DFT results

According to HSE06, Ra3CdGe2O8 in #164 has a computed direct band gap of 4.56 eV, a computed fundamental gap including spin–orbit effects of 4.39 eV and a computed minimum direct band gap with spin-orbit coupling of 4.47 eV. At the r²SCAN+rVV10 level, Sr10Bi4O3 in #139 shows a 400–700 nm absorption cross section per volume of a sphere in water in the small-particle limit of 5.1 μm²/μm³ and a 700–1350 nm absorption cross section per volume of a sphere in water in the small-particle limit of 16 μm²/μm³. At the r²SCAN+rVV10 level, BaZnS2 in Pnma shows an electric field gradient V_zz at Ba of 2.29 ×10²¹ V/m², an EFG asymmetry (Ba) of 0.41, an unsigned quadrupole coupling constant (QCC) of Ba of 13.0 MHz, a highest pure quadrupole resonance frequency of barium of 6.70 MHz, an electric field gradient V_zz at Zn of 2.07 ×10²¹ V/m² and an EFG asymmetry (Zn) of 0.99. At the r²SCAN+U+rVV10 level, C4H6CoO6 in #14 shows an average net Bader charge per Co atom of 1.47 e, an average net Bader charge per H atom of 0.28 e, an average net Bader charge per C atom of 1.08 e and an average net Bader charge per O atom of -1.25 e. According to r²SCAN+SOC, NaMgH3 in Pnma has a VB spin splitting of 0.00 meV, a linear spin-splitting coefficient for holes of 0.00 eV Å, a SOC-induced conduction-band spin splitting of 0.00 meV and a SOC-induced spin-splitting parameter α (conduction band) of 0.00 eV Å. At the r2SCAN level, Ba8PtAg2 in #12 shows a formation enthalpy of -0.28 eV per atom. According to r2SCAN, LaPt4Sn2 in #140 has a plasma frequency ω_p of 3.85 eV, a root mean square (RMS) electron velocity on the Fermi surface of 6.17 ×10⁵ m/s, a ρ_0 × λ of 21.3 ×10⁻¹⁶ Ω m², a minimum unscreened plasma frequency of 3.56 eV, an ω_p,max of 4.36 eV and an electrical resistivity times electron mean free path (ρ·λ) for transport along the best axis of 15.9 ×10⁻¹⁶ Ω m². At the r2SCAN level, Fe4As3 in #12 shows a Fe 3d contribution to N(E_F) in states per eV per Fe atom of 0.75, an As 4s contribution to N(E_F) in states per eV per As atom of 0.044 and an As 4p contribution to N(E_F) in states per eV per As atom of 0.24.